First-principles data

LDA (VWN) predicts that hexagonal InMn (P6/mmm) has a magnetic moment of 1.5 μB per atom. PBEsol+SOC predicts that CuNb2O6 (P-1) (remark: not the ground state) has a magnetic moment of 0.1 μB per atom. LDA (VWN) predicts that tetragonal Pt8Co (I4/mmm) (at p = 15 GPa) has a magnetic moment of 0.4 μB per atom. r2SCANh predicts that Sr2MnZnO2S2 (Cm) has a magnetic moment of 0.0 μB per atom. r2SCAN gives orthorhombic Mo3Co (Immm) (-0.5% axial strain in the [001] direction) a magnetic moment of 0.5 μB per atom. LDA gives monoclinic wolframite-type copper tungstate (P2/c) (+2% biaxial strain parallel to (010)) (remark: not the ground state) a magnetic moment of 0.1 μB per atom. PBEsol+SOC gives BaNiZnF6 (P312) a magnetic moment of 0.2 μB per atom. r2SCAN gives tetragonal PtPd5Co2 (I4/mmm) a magnetic moment of 0.8 μB per atom. r2SCAN+SOC predicts that PdNi (Pm-3m) has a magnetic moment of 0.6 μB per atom. r2SCAN gives Ti3RuAg4 (P4/mmm) a magnetic moment of 0.1 μB per atom. r2SCAN predicts that cubic CuMoVTa (F-43m) has a magnetic moment of 0.3 μB per atom. PBEsol predicts that trigonal Ni4PdCo (P3m1) (-1.2% axial strain in the [11-20] direction) has a magnetic moment of 0.8 μB per atom. LDA+U gives orthorhombic BiFe2SbO8 (Immm) (remark: not the ground state) a magnetic moment of 0.8 μB per atom. r2SCAN+D3(BJ) predicts that orthorhombic VClBr3 (Pmn21) (at p = 3 GPa) has a magnetic moment of 0.2 μB per atom. HSE06 gives trigonal MoNaCsCl6 (P312) (-2.4% biaxial strain parallel to (0001)) a magnetic moment of 0.2 μB per atom. r2SCAN predicts that tetragonal Cu4Ti3 (I4/mmm) (+1% biaxial strain parallel to (001)) has a magnetic moment of 0.1 μB per atom.